Computed values

1. Rb4Au2SbBi (Amm2), neutral Sb-on-Bi antisite, 32-atom cell: B1WC calculated largest energy gap near the Fermi level 1.864 eV, calculated HOMO-LUMO gap 1.864 eV